First-principles data

formula, space group, functional, net magnetic moment μ [μ_B/atom]
Mn5Si3, P6_3/mcm, PBEsol, 0.04